First-principles data

- CuAlP$_2$S$_6$ monolayer with the CuInP$_2$S$_6$ prototype structure, upward-pointing dipole, relaxed from a polar starting structure: HSE06 on r2SCAN+rVV10 geometries (remark: not checked against measurements; another form is lower than the polar one) out-of-plane 2D polarisation (positive upwards) 5.86 pC/m, out-of-plane electrostatic potential difference Δφ, vacuum above minus below 0.662 V